Simulation summary

DFT-PBE run on MoCaBa₂O₆ in Fm-3m, +3% biaxial (001) strain at constant perpendicular cell length (remark: doubtful) finished: hole conductivity effective mass (directional harmonic mean) = 1.945 m0
DFT-PBEsol run on AlGa₅P₆ in P3m1 finished: hole conductivity effective mass (directional harmonic mean) = 0.229 m0
optB88-vdW run on Cd3Zn2S3Se2 in Cm, +2.25% uniaxial strain along [001] finished: hole conductivity effective mass (directional harmonic mean) = 0.246 m0
SCAN run on CdAlInO₄ in R3m, keeping the InAlZnO₄ lattice (remark: doubtful) finished: hole conductivity effective mass (directional harmonic mean) = 2.561 m0
DFT-PBE run on Sn₂ZrGeSi₂N₈ in Pm, under uniaxial strain of -4.5% in the [001] direction finished: hole conductivity effective mass (directional harmonic mean) = 1.711 m0, elastic strain energy = 7.606 meV/atom, applied uniaxial stress (σ > 0 for tension) = -3.243 GPa
DFT (LDA) run on KAgI2 in P-3m1 finished: hole conductivity effective mass (directional harmonic mean) = 0.709 m0
LAK run on rock salt sodium bromide, -3.6% biaxial (001) strain at constant perpendicular cell length finished: hole conductivity effective mass (directional harmonic mean) = 0.950 m0, elastic strain energy = 21.83 meV/atom, mean in-plane stress σ∥ (positive = tensile) = -3.996 GPa
DFT-PBEsol run on strontium titanate in P6₃/mmc, under uniaxial strain of +2% in the [1-100] direction finished: hole conductivity effective mass (directional harmonic mean) = 1.782 m0, elastic strain energy = 2.081 meV/atom, applied uniaxial stress (σ > 0 for tension) = 3.497 GPa
DFT-r2SCAN run on delafossite TaAgN₂ in R-3m, biaxially strained by +1% in the (0001) plane finished: hole conductivity effective mass (directional harmonic mean) = 0.344 m0, elastic strain energy = 3.232 meV/atom, mean in-plane stress σ∥ (positive = tensile) = 4.043 GPa
DFT-PBE run on MoWPb₂O₈ in I-4 finished: hole conductivity effective mass (directional harmonic mean) = 1.540 m0
PBEsol+D3(BJ) run on MgZn2Se3 in P3m1 finished: hole conductivity effective mass (directional harmonic mean) = 0.278 m0
LAK run on AlGaSc₂O₆ in Cm (remark: doubtful) finished: hole conductivity effective mass (directional harmonic mean) = 1.855 m0
DFT-r2SCAN run on Li₆SbBi in R-3m, +1% biaxial (0001) strain at constant perpendicular cell length finished: hole conductivity effective mass (directional harmonic mean) = 0.252 m0, elastic strain energy = 0.766 meV/atom, mean in-plane stress σ∥ (positive = tensile) = 0.956 GPa
DFT-r2SCAN run on TaAg₂AsO₆ in R-3 finished: hole conductivity effective mass (directional harmonic mean) = 1.907 m0
DFT-r2SCAN run on Mo₂SSe₃, 2D slab finished: hole conductivity effective mass (directional harmonic mean) = 0.600 m0
DFT-PBE run on Cd₂Mg₂Se₃Te in Pmm2 (remark: doubtful) finished: hole conductivity effective mass (directional harmonic mean) = 0.637 m0
DFT-PBEsol run on Zn₄MgS₃Se₂ in R3m, biaxially strained by -2.4% in the (0001) plane finished: hole conductivity effective mass (directional harmonic mean) = 0.356 m0, elastic strain energy = 10.84 meV/atom, mean in-plane stress σ∥ (positive = tensile) = -3.376 GPa
PBE+D3(BJ) run on Bi3SbTe6 in R3m, -1.6% biaxial strain in the (0001) plane (remark: doubtful: the gap is so narrow that the bands may be inverted) finished: hole conductivity effective mass (directional harmonic mean) = 0.053 m0
r²SCAN+rVV10 run on In₂MgH₈ in P-3m1 finished: hole conductivity effective mass (directional harmonic mean) = 1.143 m0
DFT-PBEsol run on hafnium germanate in P2/c (remark: doubtful) finished: hole conductivity effective mass (directional harmonic mean) = 1.691 m0
DFT (LDA) run on WMoS3Se in Cm, -1.5% biaxial strain in the (100) plane finished: hole conductivity effective mass (directional harmonic mean) = 0.799 m0
PBE+D3(BJ)+SOC run on SnSiO₄ in Pc, under uniaxial strain of +3% in the [010] direction (remark: doubtful) finished: hole conductivity effective mass (directional harmonic mean) = 4.481 m0
DFT-PBEsol run on AlGaO₃ in Pmn2₁, biaxially strained by +1% in the (001) plane (remark: doubtful) finished: hole conductivity effective mass (directional harmonic mean) = 2.519 m0
DFT-r2SCAN run on Ge₄S₃Se₅ in C2, biaxially strained by -2% in the (001) plane (remark: doubtful) finished: hole conductivity effective mass (directional harmonic mean) = 1.656 m0